Computed values

According to Stillinger-Weber (force field), ordered HgSe₀.₂₅Te₀.₅S₀.₂₅ [Aem2, orthorhombic] (-0.75% biaxial strain in the (001) plane) has an average volume per atom of 29.7 Å³/atom. According to GFN1-xTB (tight binding), ordered W₀.₅Mo₀.₅S₁.₇₅Te₀.₂₅ [P3m1, trigonal] has a me* of 0.89 mₑ. According to GFN1-xTB (tight binding), YTi3N4 [Pm-3m] has a compression modulus of 187 GPa. At the PET-OMat-S (machine-learned potential) level, YAlN₂ [R3̄m, rhombohedral] (remark: without LO-TO splitting) shows a highest Γ-point phonon frequency of 607 cm-1.